- monoclinic MoTiY2CSi2 (Cm, #8): PET-OMat-S (machine-learned potential) bulk modulus K 121 GPa
- orthorhombic AgAlO2 (silver aluminate) (Pna21, #33), +1% [010] uniaxial strain: r2SCAN 50th-percentile optical transition energy 8.397 eV, energy difference ΔE with respect to the unstrained lattice 0.378 meV per atom, uniaxial stress (tension positive) 1.017 GPa
- LiAg2SbSe4 (P-42m): PBEsol crystal density 4.215 g/cm3, average nearest-neighbor distance 2.575 angstrom, a 6.395 angstrom, c-axis length 6.361 angstrom, average Sb-site bond length (4 nearest neighbors) 2.506 angstrom
- orthorhombic Sn3NiRu2 (Cmmm, #65): PBEsol V/N 18.4 A^3/atom
- tetragonal RuCs2Cl5Br (I4mm, #107), +1.5% strain along the [100] axis, no transverse cell relaxation: r2SCAN magnetic moment 0.22 μB per atom
- cubic GaNiW6 (Pm-3, #200), (110)-plane biaxial strain: +1.2%: PET-MAD-S 1.6 (machine-learned potential) energy difference ΔE with respect to the unstrained lattice 5.271 meV per atom, mean in-plane normal stress in the tension-positive convention 4.666 GPa
- CoRuAs (F-43m): PBEsol formation energy -0.01 eV per atom
- triclinic C12H18Cd2Cl4N6Se2 (P-1, #2): HSE06+D3(BJ) (remark: doubtful) directionally averaged hole effective mass (harmonic mean) 2.687 m0
- hexagonal Ti2Se (P63/mmc, #194): optPBE-vdW formation energy -0.71 eV per atom
- TiMo3SSe7 (Cm), at 2 GPa: GFN1-xTB (tight binding) mean density of states in a window of roughly ±0.4 eV centred on EF 0.465 states/eV per atom
- trigonal MoTaSnS6 (P3m1, #156), P = 3 GPa: M06-SX mean density of states in a window of roughly ±0.2 eV centred on EF 0.175 states/eV per atom
- trigonal ordered Hg0.125Zn0.875S0.75Se0.25 (P3m1, #156): r2SCAN-L V/N 21.2 A^3/atom
- rhombohedral Sn4ZnCo2 (R-3m, #166): PET-OMat-S (machine-learned potential) bulk modulus K 84 GPa
- monoclinic Sn2ZrPb3O9 (Cm, #8): PBEsol computed minimum direct energy gap 2.996 eV
- cubic Bi3Ba4LiO12 (Im-3m, #229), +2% [111] uniaxial strain: MACE-MPA-0 (machine-learned potential) V/N 16.2 A^3/atom
- rhombohedral Ni7Mo6 (R-3m, #166), +3% [1-100] uniaxial strain: r2SCAN mean density of states in a window of roughly ±0.4 eV centred on EF 1.143 states/eV per atom, energy difference ΔE with respect to the unstrained lattice 7.844 meV per atom, uniaxial stress (tension positive) 7.301 GPa